Computed values

formula; symmetry; case; method; remark; result
CsNaTe; P-6m2; -; vdW-DF3-opt1; -; "stiffness matrix element C13 6.14 GPa; stiffness matrix element C33 21.22 GPa; stiffness matrix element C44 6.74 GPa; Poisson's ratio (Hill) 0.271; polycrystalline longitudinal sound velocity 2.650 km/s; transverse elastic wave velocity in the polycrystal 1.485 km/s"
In4Se3S; R3m; pressure: 2 GPa; r2SCAN+D3(BJ); -; frequency of the lowest Γ-point optical mode (negative values denote imaginary frequencies) 26.10 cm^-1
SrCd2As2O8; R-3; -; AK13; doubtful; mh* (harmonic average over directions) 5.615 m0
CaZnSe2; R-3m; -; PBEsol; -; atomic volume 21.7 Å^3/atom
SrCuAgSiSSe3; P1; on the lattice of SrCuAgGeSSe3; r²SCAN; -; "average nearest-neighbor distance ⟨dNN⟩ 2.408 Å; avg. NN distance at the Si site (4 neighbors) 2.255 Å"
beta-Sn; I41/amd; -3.6% uniaxial strain along [100]; HSE06; -; frequency of the lowest Γ-point optical mode (negative values denote imaginary frequencies) 47.02 cm^-1
MgScY; I4mm; -; BEEF-vdW; -; average Fermi velocity 1.708 10⁵ m/s
YCuTl5; P4/mmm; -; r²SCAN; -; ΔHf -0.07 eV per atom
MgScRh4; F-43m; -; optB88-vdW; doubtful: it includes the strain energy of another functional's geometry; ΔHf -0.52 eV per atom
Sc2YGaN4; R3m; -; LDA; -; electron band mass 0.31 m0
CsRbLi2Zn2O4; C222; uniaxial strain ε = -1% along [001]; r²SCAN; without LO-TO splitting; highest optical phonon frequency at Γ 564 cm^-1
MgCdSTe; R3m; -; r²SCAN; -; "Hill-averaged shear modulus GH 16.44 GPa; polycrystalline Young's modulus (Hill) 44.08 GPa; stiffness matrix element C11 73.87 GPa; stiffness matrix element C12 34.16 GPa; stiffness matrix element C13 29.81 GPa"